First-principles data

Calculations on olivine-type magnesium thioaluminate with r2SCAN yield an electronic dielectric constant of 4.97, an ionic contribution to the dielectric constant of 4.89, a refractive index (RI) of 2.23, a double refraction of 0.107, a reflectance R (hν < E_g) of 0.145 and an electronic polarisability of 18.3 Å³ per formula unit.
Calculations on Mg3MoN4 (C2/m) with r2SCAN yield a static k value of 12.
With r2SCAN+rVV10, we obtain for InGaSeS2 (Cmc21) (at T = 300 K) a lattice thermal conductivity κ_L of an individual 100 nm crystallite along the a axis of 4.0 W m-1 K-1, a lattice contribution to the thermal conductivity along b within one grain of size 100 nm of 0.50 W m-1 K-1 and a lattice contribution to the thermal conductivity along c within one grain of size 100 nm of 3.1 W m-1 K-1.
With r2SCAN+rVV10, we obtain for Bi6WO12 (R-3) a formation energy relative to the convex hull of 16 meV atom⁻¹, an energy of cohesion of 4.64 eV/atom, a D_calc of 9.38 g/cc and a spin-orbit-corrected formation energy per atom of -1.447 eV/atom.